Computed values

When La2RuAlO6 (lanthanum ruthenium aluminum oxide) (No. 148) (-1.5% uniaxial strain along [0001]) is calculated with PBEsol, the lattice parameter along the a axis is 5.560 Å, the c-axis lattice parameter is 12.82 Å, the crystal density is 7.286 g/cm^3, the mean distance to the closest neighbouring atom is 2.012 Å, the d_min(O–first shell) is 1.894 Å and the distance from oxygen to the furthest atom in its first coordination sphere is 2.032 Å.
When InGa3Al2N6 (indium gallium aluminum nitride) (No. 8) (+2% uniaxial strain along [100]) is calculated with PBEsol, the lattice parameter along the a axis is 12.12 Å, the cell parameter along the b axis is 3.196 Å, the c-axis lattice parameter is 7.585 Å, the crystal density is 5.416 g/cm^3, the mean distance to the closest neighbouring atom is 1.936 Å and the d_min(In–first shell) is 2.092 Å.
When 1T-tin disulfide (-3.6% biaxial strain in the (0001) plane) is calculated with PBE+D3(BJ), the lattice parameter along the a axis is 3.535 Å, the c-axis lattice parameter is 5.967 Å, the crystal density is 4.701 g/cm^3, the mean distance to the closest neighbouring atom is 2.547 Å, the d_min(S–first shell) is 2.547 Å and the distance from sulfur to the furthest atom in its first coordination sphere is 2.547 Å. In the lab, unstrained SnS2 (CdI2 type, P-3m1) shows a = 3.646, c = 5.88 Å. In the lab, unstrained SnS2 (berndtite, P-3m1) shows a density of 4.5 g/cm³ (synthetic).
When In3P2As (No. 119) is calculated with PBE, the lattice parameter along the a axis is 4.257 Å, the c-axis lattice parameter is 18.06 Å, the crystal density is 4.884 g/cm^3 and the mean distance to the closest neighbouring atom is 2.597 Å.
When VPtSSe3 (P3m1) (-0.8% biaxial strain in the (0001) plane) is calculated with PBE+D3(BJ), the lattice parameter along the a axis is 3.528 Å, the c-axis lattice parameter is 10.65 Å, the crystal density is 7.450 g/cm^3, the mean distance to the closest neighbouring atom is 2.468 Å, the d_min(Pt–first shell) is 2.394 Å and the distance from platinum to the furthest atom in its first coordination sphere is 2.476 Å.
When CrPr2SbAs (No. 194) is calculated with PBE, the lattice parameter along the a axis is 4.482 Å and the c-axis lattice parameter is 15.44 Å.
When InCu2Sb (P-6m2) is calculated with PBE, the lattice parameter along the a axis is 4.192 Å, the c-axis lattice parameter is 5.096 Å, the crystal density is 7.784 g/cm^3 and the mean distance to the closest neighbouring atom is 2.629 Å.
We ran r2SCAN on high quartz (silica) (-0.75% uniaxial strain along [1-100]) and found that its lattice parameter along the a axis is 5.035 Å, its c-axis lattice parameter is 5.566 Å, its crystal density is 2.439 g/cm^3, its mean distance to the closest neighbouring atom is 1.608 Å, its d_min(O–first shell) is 1.607 Å and its distance from oxygen to the furthest atom in its first coordination sphere is 1.609 Å. Experimentally, unstrained SiO2 (high quartz (hexagonal), P6222) has a = 5.01, c = 5.47 Å (high-temperature form). Experimentally, unstrained SiO2 (β-quartz, P6222) has a density of 2.533 g/cm³.